Computed values

Crystal & System & Method & Remark & Fermi-contact hyperfine coupling a for silicon-29 [MHz] & ²⁹Si dipolar hyperfine coupling T (A∥ = a_iso + 2T) [MHz] \\
\hline
3C-SiC & Hᵢ-B_C associate, 3C polytype, charge +1, spin 1/2, about C2v symmetry, nucleus: Si with 3 C at 1.87 to 1.88 Å and 1 B at 2.01 Å, 2.01 Å from the atom with the most spin, mean of 2 alike & PBEsol on HSE06 geometries & probably depends on the cell's size; the isotropic part lacks core polarization & -1.14 & -6.61 \\
diamond cubic Si & Nᵢ-S_Si associate, charge 0, spin 1/2, about Cs symmetry, nucleus: Si with 1 N at 1.77 Å and 3 Si at 2.24 to 2.34 Å, 4.38 Å from the atom with the most spin & PBEsol on HSE06 geometries & the cell is far too small for this state; the isotropic part lacks core polarization & -42.3 & -0.98 \\